DFT results

r²SCAN predicts that a (11-23) slab of rhombohedral Pd3S2 (palladium sulfide) in R32 has a surface formation energy of 0.7 J/m2.
r²SCAN gives a (110) slab of monoclinic Cs6MgSc4TiS12 in P2/m a surface formation energy of 0.3 J/m2.
r²SCAN gives a (112) slab of tetragonal BeSeO4 in I-4 a surface formation energy of 0.6 J/m2.
PBEsol gives the (211) surface of LaYCo2Ru2 in P-4m2 a surface formation energy of 1.7 J/m2.
r²SCAN gives a (001) slab of perovskite CaNbO3 a surface formation energy of 1.3 J/m2.
r2SCAN+rVV10 gives a (101) slab of tetragonal Cs4SnTe4 (cesium tin telluride) in I-42m a surface formation energy of 0.2 J/m2.
r²SCAN gives a (11-20) slab of rhombohedral LiSbF6 in R-3 a surface formation energy of 0.2 J/m2.
r2SCAN+rVV10 predicts that the (301) surface of Sb2Se2S in Pnma has a surface formation energy of 0.3 J/m2.
r²SCAN predicts that a (001) slab of tetragonal CaMnBeP2 (calcium manganese beryllium phosphide) in P4/nmm has a surface formation energy of 0.6 J/m2.
r²SCAN predicts that a (010) slab of orthorhombic Na2LiMnAs2 (sodium lithium manganese arsenide) in Ibam has a surface formation energy of 0.3 J/m2.
r2SCAN+rVV10 predicts that a (110) slab of cubic LiCuTe (lithium copper telluride) in F-43m has a surface formation energy of 0.4 J/m2.
r²SCAN predicts that a (010) slab of monoclinic ZrO2 (zirconium oxide) in C2/m has a surface formation energy of 1.0 J/m2. Experimentally, ZrO2 (monoclinic, P21/c) has a mean surface energy of 3.4 J/m² (surface enthalpy, anhydrous surface, averaged over facets, calorimetry on nanoparticles).
r2SCAN+rVV10 gives a (10-10) slab of trigonal Li-Zn-In-Bi compound LiZnIn3Bi4 in P3m1 a surface formation energy of 0.4 J/m2.
r²SCAN predicts that a (01-12) slab of rhombohedral Ti-W-Re-Mn compound Ti2W10Re3Mn in R-3m has a surface formation energy of 3.3 J/m2.
r2SCAN+rVV10 predicts that a (0001) slab of hexagonal In2TeSe in P-6m2 has a surface formation energy of 0.1 J/m2.
PBEsol predicts that a (20-21) slab of hexagonal Mn2GeC in P63/mmc has a surface formation energy of 1.9 J/m2.